Simulation summary

1. orthorhombic AlNdCaO₄ in Cmmm: DFT (r2SCAN) (remark: 4f moments left out) net magnetic moment 0.0 μB per atom
2. rhombohedral BiYLa₆O₁₂ in R3̄: G0W0 from r2SCAN calculated band gap by G0W0 4.74 eV
3. Dy2Ti2O7 in Fd-3m: DFT (r2SCAN) shear modulus 113 GPa, Young's modulus 286 GPa
4. Ca3Tm2Ge3O12 in Ia-3d, (110) surface: the study of adsorption in HSE06+D4 (starting from r2SCAN's structures) adsorption energy of OH by HSE06+D4 0.41 eV
5. MgZnGaSbN4 in Pc: hybrid DFT (HSE06) calculated band gap 2.5 eV
6. trigonal In₁₁TlSi₁₂Se₃₆ in P321: HSE06+D3 net magnetic moment 0.0 μB per atom
7. monoclinic Cu₃Cs₂Se₄ in C2/m: DFT (r2SCAN) density 5.35 g/cm³, energy above competing phases 70 meV/atom, cohesive energy 3.20 eV/atom, states at Fermi level 0.83 per eV per atom
8. spinel magnesium orthosilicate: r2SCAN+rVV10 density 3.59 g/cm³, energy above competing phases 45 meV/atom, cohesive energy 5.92 eV/atom [lab value: density 3.56 g/cm³ (ringwoodite, calculated (X-ray) density, Mg end-member)]